DFT results

According to r²SCAN+rVV10, MgMnTa2Se6 (space group P21/m, #11) has a maximum local magnetic moment of 4.28 μ_B, a Js of 0.00 T, an absolute spin polarisation at the Fermi level of 0.00 % and an E(lowest non-FM order) − E(FM) of -99 meV per magnetic atom.
At the HSE06 level, Cu2ZnMn(AsO4)2 (space group C2/m, #12) shows a net spin moment of 0.00 μ_B/atom.